r2SCAN+U+rVV10 gives hohmannite (Fe$_{2}$O(SO$_{4}$)$_{2}$·8H$_{2}$O) [#2] a stiffness matrix element C$_{11}$ of 74.0 GPa, a stiffness matrix element C$_{12}$ of 27.7 GPa, a stiffness matrix element C$_{13}$ of 23.4 GPa, a stiffness matrix element C$_{22}$ of 45.4 GPa, a stiffness matrix element C$_{23}$ of 26.5 GPa and a stiffness matrix element C$_{33}$ of 60.2 GPa.
r²SCAN predicts that Pd$_{3}$AuAl$_{2}$ [#11] has a hyperbolic spectral bandwidth Δ(ħω) of 0.00 eV and a ⟨ε$_{2}$^inter⟩ (800–2500 nm) of 46.